| Crystal | Space group | Functional | Theoretical direct gap Eg^dir [eV] |
|---|---|---|---|
| Al3BC | P63mc | HSE06 | 1.97 |